Computed values

Al5CoRu4 (P4/mmm, tetragonal) was studied in DFT-HSE06, where its density of states within about 0.2 eV of the Fermi level equals 0.493 states/eV per atom. Within AM05+SOC, AlGa3N3P (P3m1, trigonal) is found to have a density of states within about 0.2 eV of the Fermi level of 0.053 states/eV per atom. Within DFT (LDA), BaCuBi (P-6m2) is found to have a density of states within about 0.2 eV of the Fermi level of 0.373 states/eV per atom, a mean Fermi velocity of 2.033 10⁵ m/s, a shear modulus (Hill average) of 28.14 GPa, a Young's modulus (Hill average) of 70.96 GPa, an elastic constant C11 of 100.1 GPa and an elastic constant C12 of 44.17 GPa. Within DFT-r2SCAN, IrBaSiO6 (P312, trigonal) is found to have a density of states within about 0.2 eV of the Fermi level of 0.197 states/eV per atom, a spin polarisation near the Fermi level of 64.06 % and a largest spin moment on one atom of 1.266 μB. AgLuMg2 (F-43m, cubic) (on the lattice of Mg2LaAg) was studied in DFT-r2SCAN, where its density of states within about 0.2 eV of the Fermi level equals 0.627 states/eV per atom, its mean Fermi velocity equals 5.678 10⁵ m/s, its Drude plasma energy (mean over directions) equals 4.913 eV and its resistivity times mean free path, ρλ (mean over directions) equals 13.74 10⁻¹⁶ Ω m². Al5Hf (Cmmm, orthorhombic) was studied in DFT-HSE06, where its density of states within about 0.2 eV of the Fermi level equals 0.431 states/eV per atom. Within DFT-r2SCAN, L12 SnPt3 (+1% biaxial strain in the (111) plane, other dimensions held) is found to have a density of states within about 0.2 eV of the Fermi level of 0.297 states/eV per atom, a mean Fermi velocity of 3.117 10⁵ m/s, an energy relative to the unstrained cell of 4.868 meV/atom and a mean in-plane stress, positive in tension of 4.612 GPa. AlCuLa (P-62m, hexagonal) was studied in DFT-r2SCAN, where its density of states within about 0.2 eV of the Fermi level equals 0.547 states/eV per atom.